First-principles data

Sr2Pd3AgZn4 [P-4m2] was studied in r2SCAN, where its reflectance at 450 nm equals 55 %, its reflectance at 550 nm equals 70 %, its reflectance at 633 nm equals 72 % and its reflectance at 650 nm equals 72 %. IrTi$_{3}$S$_{8}$ [No. 166] was studied in r²SCAN+rVV10, where its reflectance at 450 nm equals 31 %, its reflectance at 550 nm equals 37 %, its reflectance at 633 nm equals 31 % and its reflectance at 650 nm equals 30 %. Within r2SCAN, Co3Pt [Cmmm] is found to have a reflectance at 450 nm of 63 %, a reflectance at 550 nm of 62 %, a reflectance at 633 nm of 63 % and a reflectance at 650 nm of 64 %. Within r²SCAN+rVV10, PtAgTe$_{4}$ [No. 10] is found to have a reflectance at 450 nm of 67 %, a reflectance at 550 nm of 68 %, a reflectance at 633 nm of 68 % and a reflectance at 650 nm of 69 %. Within r2SCAN, HfSiAs [P4/nmm] is found to have a reflectance at 450 nm of 49 %, a reflectance at 550 nm of 43 %, a reflectance at 633 nm of 41 % and a reflectance at 650 nm of 41 %. In$_{3}$Pd$_{2}$RhMg$_{3}$ [No. 189] was studied in r2SCAN, where its reflectance at 450 nm equals 51 %, its reflectance at 550 nm equals 59 %, its reflectance at 633 nm equals 67 % and its reflectance at 650 nm equals 68 %. Within r2SCAN, IrNiY$_{2}$Si$_{4}$ [No. 38] is found to have a reflectance at 450 nm of 44 %, a reflectance at 550 nm of 50 %, a reflectance at 633 nm of 46 % and a reflectance at 650 nm of 46 %. Within r²SCAN+rVV10, AuAg$_{2}$SbTe$_{4}$ [No. 10] is found to have a reflectance at 450 nm of 62 %, a reflectance at 550 nm of 62 %, a reflectance at 633 nm of 57 % and a reflectance at 650 nm of 57 %.